{"formula": "ThK2TeO6", "sg": "Fm-3m", "xc": "HSE06", "theoretical minimum direct band gap [eV]": 5.09, "theoretical band gap with SOC [eV]": 5.07, "theoretical minimum vertical band gap in the presence of SOC [eV]": 5.10}
{"formula": "LaY3B4O12", "sg": "R32", "xc": "HSE06", "theoretical minimum direct band gap [eV]": 6.45, "theoretical band gap with SOC [eV]": 6.38}
{"formula": "SrCrSnP3O12", "sg": "R-3", "xc": "HSE06", "theoretical minimum direct band gap [eV]": 5.39, "theoretical band gap with SOC [eV]": 5.37}
{"formula": "indium vanadium oxide (In2VO5)", "sg": "Cmcm", "xc": "HSE06", "theoretical minimum direct band gap [eV]": 2.78}